Li5Ni9P7 (space group P-6) / DFT (r2SCAN) / formation energy: -0.7 eV per atom
lanthanum praseodymium cobalt phosphide (LaPr3Co8P8) (space group P4/mmm, #123) / DFT (r2SCAN) / formation energy: -1.0 eV per atom
SmTl3 intermetallic (space group Pm-3m, #221) / DFT (r2SCAN) / formation energy: -0.4 eV per atom; vs experiment: formation enthalpy = -37.91 kcal/mol (AuCu3 type, 298 K, DTA)
NbMo intermetallic (space group Pm-3m, #221), spin polarization neglected / DFT (r2SCAN) / formation energy: -0.1 eV per atom